compound; system; functional; remark; centroid of the O K-edge absorption (over 528 to 548 eV, with 1 eV broadening, calibrated to ZnO's measured peak, mean over the 11 sites where it's bonded to 1 In, 1 Ga and 1 Zn) [eV]; centroid of the O K-edge absorption (over 528 to 548 eV, with 1 eV broadening, calibrated to ZnO's measured peak, mean over the 7 sites where it's bonded to 1 In, 1 Ga and 2 Zn) [eV]
a-InGaZnO4; random O atom, defects: none; LAK with a full core hole on r2SCAN geometries; "such values missed their lab check; a learned potential made the glass"; 538.50; 538.55